With r2SCAN, we obtain for Rb4RuO5 (C2) a G-modulus of 14 GPa and a modulus of elasticity in tension of 35 GPa. With r2SCAN, we obtain for Ni2SrAs2 (I4/mmm) a G-modulus of 33 GPa and a modulus of elasticity in tension of 85 GPa. Calculations on Rb2W3O12Te (P31c) with r²SCAN+rVV10 yield a G-modulus of 31 GPa and a modulus of elasticity in tension of 81 GPa. With r²SCAN+rVV10, we obtain for AgSn2Se3 (Immm) a G-modulus of 24 GPa and a modulus of elasticity in tension of 65 GPa. Calculations on Th2Ir6B (Fm-3m) with r2SCAN yield a G-modulus of 92 GPa and a modulus of elasticity in tension of 245 GPa. With r2SCAN, we obtain for MgCoZn (Imma) a G-modulus of 55 GPa and a modulus of elasticity in tension of 139 GPa. Calculations on Cd3TeSe2 (P3m1) with r²SCAN+rVV10 yield a G-modulus of 14 GPa and a modulus of elasticity in tension of 37 GPa. With PBEsol, we obtain for Ti5Te4 (I4/m) a G-modulus of 45 GPa and a modulus of elasticity in tension of 113 GPa. With r²SCAN+rVV10, we obtain for LaMgSi2 (I41/amd) a G-modulus of 59 GPa and a modulus of elasticity in tension of 141 GPa. Calculations on Ca3LiSb (Cmcm) with r2SCAN yield a G-modulus of 18 GPa and a modulus of elasticity in tension of 44 GPa. Calculations on Ag2SiO3 (Cmc2_1) with r2SCAN yield a G-modulus of 24 GPa and a modulus of elasticity in tension of 66 GPa. With r²SCAN+rVV10, we obtain for HgCd2SeS2 (Cmc21) a G-modulus of 14 GPa and a modulus of elasticity in tension of 40 GPa. With r²SCAN+rVV10, we obtain for SnAl2MgAs4 (I-42m) a G-modulus of 33 GPa and a modulus of elasticity in tension of 84 GPa. With r²SCAN+rVV10, we obtain for NbTe3 (P21/m) a G-modulus of 19 GPa and a modulus of elasticity in tension of 49 GPa. With r²SCAN+rVV10, we obtain for RbY3Te4 (P63/mmc) a G-modulus of 20 GPa and a modulus of elasticity in tension of 52 GPa. Calculations on Ti3LiO6 (C2/m) with r2SCAN yield a G-modulus of 83 GPa and a modulus of elasticity in tension of 213 GPa. Calculations on Suzuki-type CdNa6Cl8 with r2SCAN yield a G-modulus of 14 GPa and a modulus of elasticity in tension of 35 GPa. Calculations on In4RhPr (Cmcm) with r²SCAN+rVV10 yield a G-modulus of 34 GPa and a modulus of elasticity in tension of 89 GPa. With r2SCAN, we obtain for ZrLuGe4 (Amm2) a G-modulus of 69 GPa and a modulus of elasticity in tension of 167 GPa. Calculations on Pd4Sr2As3 (I-4m2) with r2SCAN yield a G-modulus of 33 GPa and a modulus of elasticity in tension of 87 GPa. Calculations on GaCoMn (P-3m1) with r2SCAN yield a G-modulus of 64 GPa and a modulus of elasticity in tension of 165 GPa. With r2SCAN, we obtain for Pt7YSb2 (I4/mmm) a G-modulus of 60 GPa and a modulus of elasticity in tension of 160 GPa. Calculations on kesterite ZnAg2SiSe4 with r2SCAN yield a G-modulus of 16 GPa and a modulus of elasticity in tension of 44 GPa. Calculations on Sc2SBr2 (R-3m) with r²SCAN+D4 yield a G-modulus of 15 GPa and a modulus of elasticity in tension of 39 GPa. With r2SCAN, we obtain for MoIr2 (Pnma) a G-modulus of 200 GPa and a modulus of elasticity in tension of 503 GPa. With r2SCAN, we obtain for Al16Ru7Zr6 (Fm-3m) a G-modulus of 77 GPa and a modulus of elasticity in tension of 198 GPa. With r2SCAN, we obtain for RuCa2O4 (P2_1/c) a G-modulus of 44 GPa and a modulus of elasticity in tension of 119 GPa. With PBEsol, we obtain for TiFeTe (F-43m) a G-modulus of 81 GPa and a modulus of elasticity in tension of 209 GPa. With r2SCAN, we obtain for Ti3MgN4 (Cmmm) a G-modulus of 199 GPa and a modulus of elasticity in tension of 477 GPa. Calculations on HfSc4N4 (I4/m) with r2SCAN yield a G-modulus of 127 GPa and a modulus of elasticity in tension of 308 GPa. With PBEsol, we obtain for BaCaAg (P21/c) a G-modulus of 10 GPa and a modulus of elasticity in tension of 25 GPa. Calculations on Na2Zr(OH)6 (R-3) with r²SCAN+rVV10 yield a G-modulus of 25 GPa and a modulus of elasticity in tension of 60 GPa.